an extra Cu atom in amorphous SiOₓ with x = 1.75 (EF = E_CBM − Eg/2) was studied in PBEsol on r²SCAN geometries (remark: not checked against measurements; the glass is a bond-switching model), where its most stable charge state equals 1 e.

Within ωB97X-D3(BJ), gaseous Ir(Me-amd)(cod) (name: (1,5-cyclooctadiene)(N,N'-dimethylacetamidinato)iridium) is found to have a Ir-N distance (center to ligand) of 2.090 Å, a shortest Ir-C distance (center to ligand) of 2.086 Å, a longest Ir-C distance (center to ligand) of 2.105 Å, a N-Ir-N angle of 63 degrees, a smallest N-Ir-cod angle of 148 degrees and a largest N-Ir-cod angle of 149 degrees.